- cubic CaF2 (calcium fluoride) [Fm-3m], Y-on-Ca substitution, energetically preferred configuration in each charge state: r2SCAN (remark: not checked against measurements) isotropic principal value of the elastic dipole (positive if it expands the crystal) (charge +1, Fermi level at the valence band top) 0.1 eV
- W [Im-3m], Ni on W's site: r2SCAN (remark: the same calculation in PBEsol missed its lab check) isotropic principal value of the elastic dipole (positive if it expands the crystal) -8.0 eV
- Si (silicon), Mg on a lattice site, energetically preferred configuration in each charge state: HSE06 (remark: the spin is unsure) isotropic principal value of the elastic dipole (positive if it expands the crystal) (charge +1, Fermi level at the valence band top) 7.7 eV
- L12 Al3Sc [Pm-3m], Cd on Sc's site: RPBE (remark: not checked against measurements) isotropic principal value of the elastic dipole (positive if it expands the crystal) 3.8 eV
- zincblende SiGe [F-43m], interstitial Co atom, alloy with ordered site occupancies, energetically preferred defect structure taken separately for each charge: HSE06 (remark: the spin is unsure; not checked against measurements) isotropic principal value of the elastic dipole (positive if it expands the crystal) (charge 0) 2.8 eV
- Ni (nickel), Zn on a lattice site: RPBE (remark: this method missed its lab check) isotropic principal value of the elastic dipole (positive if it expands the crystal) 2.5 eV
- InP (indium phosphide), Na-on-In substitution, energetically preferred configuration in each charge state: r2SCAN isotropic principal value of the elastic dipole (positive if it expands the crystal) (charge -2, Fermi level at the valence band top) 2.8 eV
- B2 ruthenium aluminide, antisite Ru on the Al sublattice: r2SCAN (remark: not checked against measurements) isotropic principal value of the elastic dipole (positive if it expands the crystal) 3.4 eV
- zinc-blende GaAs [F-43m], P on Ga's site, in its lowest form at each charge: r2SCAN isotropic principal value of the elastic dipole (positive if it expands the crystal) (charge +2, Fermi level at the valence band top) 0.8 eV
- Nb (niobium), Co on a lattice site: PBEsol (remark: this method missed its lab check) isotropic principal value of the elastic dipole (positive if it expands the crystal) -9.2 eV
- MgO (magnesium oxide), Os-on-Mg substitution, energetically preferred configuration in each charge state: HSE06 (remark: not checked against measurements) isotropic principal value of the elastic dipole (positive if it expands the crystal) (charge 0) 1.9 eV
- bcc iron, Be on a lattice site: RPBE (remark: this method missed its lab check) isotropic principal value of the elastic dipole (positive if it expands the crystal) -1.2 eV
- 4H-silicon carbide [P6_3mc], interstitial Ni atom, in the lowest-lying minimum on its diffusion path: PBEsol (remark: not checked against measurements) isotropic principal value of the elastic dipole (positive if it expands the crystal) (charge 0) 11.8 eV
- zinc-blende AlAs [F-43m], interstitial O, in the lowest form on its migration path: r2SCAN (remark: a rival form or path lies close; not checked against measurements) isotropic principal value of the elastic dipole (positive if it expands the crystal) (charge -2, Fermi level at the valence band top) 1.5 eV
- fluorite-type cobalt disilicide, Zn-on-Co substitution: r2SCAN (remark: not checked against measurements) isotropic principal value of the elastic dipole (positive if it expands the crystal) 8.6 eV
- B2 nickel monoaluminide, Be-on-Al substitution: PBEsol (remark: not checked against measurements) isotropic principal value of the elastic dipole (positive if it expands the crystal) -5.7 eV
- rocksalt zirconium nitride, Cl-on-N substitution: r2SCAN (remark: not checked against measurements) isotropic principal value of the elastic dipole (positive if it expands the crystal) 19.4 eV
- Co [Fm-3m], P on Co's site: RPBE (remark: this method missed its lab check) isotropic principal value of the elastic dipole (positive if it expands the crystal) -1.8 eV
- bcc tantalum, Sb on a lattice site: r2SCAN (remark: the same calculation in PBEsol missed its lab check) isotropic principal value of the elastic dipole (positive if it expands the crystal) 3.3 eV
- zinc-blende ZnS [F-43m], interstitial O, in the lowest form on its migration path: HSE06 (remark: not checked against measurements) isotropic principal value of the elastic dipole (positive if it expands the crystal) (charge -2, Fermi level at the valence band top) 5.6 eV
- Au (gold), Al on a lattice site: RPBE (remark: the same calculation in PBEsol missed its lab check) isotropic principal value of the elastic dipole (positive if it expands the crystal) -2.5 eV
- Ge (germanium), interstitial Ti atom, in the lowest-lying minimum on its diffusion path: PBEsol (remark: the same calculation in r2SCAN missed its lab check) isotropic principal value of the elastic dipole (positive if it expands the crystal) (charge +1, Fermi level at the valence band top) 6.3 eV
- C [Fd-3m], Cd on C's site, in its lowest form at each charge: HSE06 isotropic principal value of the elastic dipole (positive if it expands the crystal) (charge +1, Fermi level at the valence band top) 43.0 eV
- TiN (titanium nitride), Li-on-Ti substitution: RPBE (remark: not checked against measurements) isotropic principal value of the elastic dipole (positive if it expands the crystal) -3.4 eV
- Pt (platinum), Nb on a lattice site: RPBE (remark: the same calculation in PBEsol missed its lab check) isotropic principal value of the elastic dipole (positive if it expands the crystal) 1.9 eV
- GaP (gallium phosphide), antisite P on the Ga sublattice, energetically preferred configuration in each charge state: r2SCAN (remark: not checked against measurements) isotropic principal value of the elastic dipole (positive if it expands the crystal) (charge +2, Fermi level at the valence band top) -0.6 eV
- cubic NiSi2 (nickel disilicide) [Fm-3m], Au-on-Ni substitution: PBEsol (remark: not checked against measurements) isotropic principal value of the elastic dipole (positive if it expands the crystal) 14.5 eV
- zincblende boron nitride, Si-on-B substitution, energetically preferred configuration in each charge state: HSE06 (remark: not checked against measurements) isotropic principal value of the elastic dipole (positive if it expands the crystal) (charge +1, Fermi level at the valence band top) 17.1 eV
- Al (aluminum), Nb on a lattice site: RPBE (remark: the same calculation in PBEsol missed its lab check) isotropic principal value of the elastic dipole (positive if it expands the crystal) 0.2 eV
- Rh [Fm-3m], Sc on Rh's site: PBEsol (remark: this method missed its lab check) isotropic principal value of the elastic dipole (positive if it expands the crystal) 7.1 eV
- rocksalt titanium carbide, interstitial B atom, in the lowest-lying minimum on its diffusion path: r2SCAN (remark: not checked against measurements) isotropic principal value of the elastic dipole (positive if it expands the crystal) 10.9 eV
- Ir (iridium), In on a lattice site: RPBE (remark: the same calculation in PBEsol missed its lab check) isotropic principal value of the elastic dipole (positive if it expands the crystal) 10.7 eV